Task: estimate the GFN1-xTB (tight binding) result for NiSi2 in Fm-3m.
Answer: lowest Γ-point phonon frequency excluding acoustic modes (imaginary reported as negative) 175.5 cm^-1